We ran Boltzmann equation in PET-MAD, on a structure that the potential relaxed and DFT didn't on YAuO2 (R-3m) (temperature: 300) and found that its mean lattice thermal conductivity at 300 K by the Boltzmann equation in a learned potential is 12.56 W/(m K), its lattice thermal conductivity in its best direction at 300 K by the Boltzmann equation in a learned potential is 14.48 W/(m K), its lattice thermal conductivity in its worst direction at 300 K by the Boltzmann equation in a learned potential is 11.60 W/(m K), its ratio of the best direction's lattice thermal conductivity to the worst's at 300 K by the Boltzmann equation in a learned potential is 1.25, its mean lattice thermal conductivity with one isotope of each element at 300 K by the Boltzmann equation in a learned potential is 12.56 W/(m K) and its mean width of the phonons, as a share of their frequency, at 300 K by the Boltzmann equation in a learned potential is 1.76 %.
We ran Boltzmann equation in PET-MAD, on a structure that the potential relaxed and DFT didn't on monoclinic Ga1 K1 O7 V2 (P21/c) (temperature: 300) and found that its mean lattice thermal conductivity at 300 K by the Boltzmann equation in a learned potential is 1.09 W/(m K), its lattice thermal conductivity in its best direction at 300 K by the Boltzmann equation in a learned potential is 1.42 W/(m K), its lattice thermal conductivity in its worst direction at 300 K by the Boltzmann equation in a learned potential is 0.92 W/(m K), its ratio of the best direction's lattice thermal conductivity to the worst's at 300 K by the Boltzmann equation in a learned potential is 1.55, its mean lattice thermal conductivity with one isotope of each element at 300 K by the Boltzmann equation in a learned potential is 1.10 W/(m K) and its mean width of the phonons, as a share of their frequency, at 300 K by the Boltzmann equation in a learned potential is 6.40 %.
When cubic Ge12 In3 Rb3 Si8 (Pm-3n) (temperature: 300) is calculated with Boltzmann equation in PET-MAD, on a structure that the potential relaxed and DFT didn't, the mean lattice thermal conductivity at 300 K by the Boltzmann equation in a learned potential is 2.27 W/(m K), the lattice thermal conductivity in its best direction at 300 K by the Boltzmann equation in a learned potential is 2.27 W/(m K), the lattice thermal conductivity in its worst direction at 300 K by the Boltzmann equation in a learned potential is 2.27 W/(m K), the ratio of the best direction's lattice thermal conductivity to the worst's at 300 K by the Boltzmann equation in a learned potential is 1.00, the mean lattice thermal conductivity with one isotope of each element at 300 K by the Boltzmann equation in a learned potential is 2.31 W/(m K) and the mean width of the phonons, as a share of their frequency, at 300 K by the Boltzmann equation in a learned potential is 1.73 %.
We ran Boltzmann equation in PET-MAD, on a structure that the potential relaxed and DFT didn't on tetragonal Be1 Cu2 Se4 Ti1 (P-42m) (temperature: 300) and found that its mean lattice thermal conductivity at 300 K by the Boltzmann equation in a learned potential is 5.77 W/(m K), its lattice thermal conductivity in its best direction at 300 K by the Boltzmann equation in a learned potential is 6.81 W/(m K), its lattice thermal conductivity in its worst direction at 300 K by the Boltzmann equation in a learned potential is 5.25 W/(m K), its ratio of the best direction's lattice thermal conductivity to the worst's at 300 K by the Boltzmann equation in a learned potential is 1.30, its mean lattice thermal conductivity with one isotope of each element at 300 K by the Boltzmann equation in a learned potential is 5.91 W/(m K) and its mean width of the phonons, as a share of their frequency, at 300 K by the Boltzmann equation in a learned potential is 1.45 %.
When orthorhombic Cd1 Ge1 N2 (Pna21) (temperature: 300) is calculated with Boltzmann equation in PET-MAD, on a structure that the potential relaxed and DFT didn't, the mean lattice thermal conductivity at 300 K by the Boltzmann equation in a learned potential is 25.13 W/(m K), the lattice thermal conductivity in its best direction at 300 K by the Boltzmann equation in a learned potential is 26.66 W/(m K), the lattice thermal conductivity in its worst direction at 300 K by the Boltzmann equation in a learned potential is 23.84 W/(m K), the ratio of the best direction's lattice thermal conductivity to the worst's at 300 K by the Boltzmann equation in a learned potential is 1.12, the mean lattice thermal conductivity with one isotope of each element at 300 K by the Boltzmann equation in a learned potential is 26.06 W/(m K) and the mean width of the phonons, as a share of their frequency, at 300 K by the Boltzmann equation in a learned potential is 0.77 %.
When rhombohedral Al11 K1 O17 (R3m) (temperature: 300) is calculated with Boltzmann equation in PET-MAD, on a structure that the potential relaxed and DFT didn't, the mean lattice thermal conductivity at 300 K by the Boltzmann equation in a learned potential is 6.48 W/(m K), the lattice thermal conductivity in its best direction at 300 K by the Boltzmann equation in a learned potential is 8.05 W/(m K), the lattice thermal conductivity in its worst direction at 300 K by the Boltzmann equation in a learned potential is 3.34 W/(m K), the ratio of the best direction's lattice thermal conductivity to the worst's at 300 K by the Boltzmann equation in a learned potential is 2.41, the mean lattice thermal conductivity with one isotope of each element at 300 K by the Boltzmann equation in a learned potential is 6.49 W/(m K) and the mean width of the phonons, as a share of their frequency, at 300 K by the Boltzmann equation in a learned potential is 1.32 %.
We ran Boltzmann equation in PET-MAD, on a structure that the potential relaxed and DFT didn't on PdGeSe (Pca21) (temperature: 300, grain: 50) and found that its mean lattice thermal conductivity at 300 K by the Boltzmann equation in a learned potential is 11.69 W/(m K), its lattice thermal conductivity in its best direction at 300 K by the Boltzmann equation in a learned potential is 13.20 W/(m K), its lattice thermal conductivity in its worst direction at 300 K by the Boltzmann equation in a learned potential is 9.90 W/(m K), its ratio of the best direction's lattice thermal conductivity to the worst's at 300 K by the Boltzmann equation in a learned potential is 1.33, its mean lattice thermal conductivity with one isotope of each element at 300 K by the Boltzmann equation in a learned potential is 12.33 W/(m K) and its mean width of the phonons, as a share of their frequency, at 300 K by the Boltzmann equation in a learned potential is 0.41 %.
We ran Boltzmann equation in PET-MAD, on a structure that the potential relaxed and DFT didn't on orthorhombic Bi1 Lu1 O5 Ti1 (Pnma) (temperature: 300) and found that its mean lattice thermal conductivity at 300 K by the Boltzmann equation in a learned potential is 1.83 W/(m K), its lattice thermal conductivity in its best direction at 300 K by the Boltzmann equation in a learned potential is 2.85 W/(m K), its lattice thermal conductivity in its worst direction at 300 K by the Boltzmann equation in a learned potential is 1.31 W/(m K), its ratio of the best direction's lattice thermal conductivity to the worst's at 300 K by the Boltzmann equation in a learned potential is 2.17, its mean lattice thermal conductivity with one isotope of each element at 300 K by the Boltzmann equation in a learned potential is 1.83 W/(m K) and its mean width of the phonons, as a share of their frequency, at 300 K by the Boltzmann equation in a learned potential is 6.59 %.
When Cs2TlGaTe4 (C2/c) (temperature: 300) is calculated with Boltzmann equation in PET-MAD, on a structure that the potential relaxed and DFT didn't, the mean lattice thermal conductivity at 300 K by the Boltzmann equation in a learned potential is 0.21 W/(m K), the lattice thermal conductivity in its best direction at 300 K by the Boltzmann equation in a learned potential is 0.24 W/(m K), the lattice thermal conductivity in its worst direction at 300 K by the Boltzmann equation in a learned potential is 0.18 W/(m K), the ratio of the best direction's lattice thermal conductivity to the worst's at 300 K by the Boltzmann equation in a learned potential is 1.32, the mean lattice thermal conductivity with one isotope of each element at 300 K by the Boltzmann equation in a learned potential is 0.22 W/(m K) and the mean width of the phonons, as a share of their frequency, at 300 K by the Boltzmann equation in a learned potential is 5.96 %.
When RbIrO2 (P63/mmc) (temperature: 300) is calculated with Boltzmann equation in PET-MAD, on a structure that the potential relaxed and DFT didn't, the mean lattice thermal conductivity at 300 K by the Boltzmann equation in a learned potential is 44.62 W/(m K), the lattice thermal conductivity in its best direction at 300 K by the Boltzmann equation in a learned potential is 62.63 W/(m K), the lattice thermal conductivity in its worst direction at 300 K by the Boltzmann equation in a learned potential is 8.60 W/(m K), the ratio of the best direction's lattice thermal conductivity to the worst's at 300 K by the Boltzmann equation in a learned potential is 7.28, the mean lattice thermal conductivity with one isotope of each element at 300 K by the Boltzmann equation in a learned potential is 47.49 W/(m K) and the mean width of the phonons, as a share of their frequency, at 300 K by the Boltzmann equation in a learned potential is 0.44 %.
When rhombohedral Ac1 As2 La1 (R-3m) (temperature: 300) is calculated with Boltzmann equation in PET-MAD, on a structure that the potential relaxed and DFT didn't, the mean lattice thermal conductivity at 300 K by the Boltzmann equation in a learned potential is 8.55 W/(m K), the lattice thermal conductivity in its best direction at 300 K by the Boltzmann equation in a learned potential is 8.81 W/(m K), the lattice thermal conductivity in its worst direction at 300 K by the Boltzmann equation in a learned potential is 8.04 W/(m K), the ratio of the best direction's lattice thermal conductivity to the worst's at 300 K by the Boltzmann equation in a learned potential is 1.10, the mean lattice thermal conductivity with one isotope of each element at 300 K by the Boltzmann equation in a learned potential is 8.55 W/(m K) and the mean width of the phonons, as a share of their frequency, at 300 K by the Boltzmann equation in a learned potential is 0.62 %.
We ran Boltzmann equation in PET-MAD, on a structure that the potential relaxed and DFT didn't on hexagonal Mg1 Se1 (P63mc) (temperature: 300, grain: 20) and found that its mean lattice thermal conductivity at 300 K by the Boltzmann equation in a learned potential is 23.15 W/(m K), its lattice thermal conductivity in its best direction at 300 K by the Boltzmann equation in a learned potential is 25.67 W/(m K), its lattice thermal conductivity in its worst direction at 300 K by the Boltzmann equation in a learned potential is 21.89 W/(m K), its ratio of the best direction's lattice thermal conductivity to the worst's at 300 K by the Boltzmann equation in a learned potential is 1.17, its mean lattice thermal conductivity with one isotope of each element at 300 K by the Boltzmann equation in a learned potential is 25.35 W/(m K) and its mean width of the phonons, as a share of their frequency, at 300 K by the Boltzmann equation in a learned potential is 0.74 %.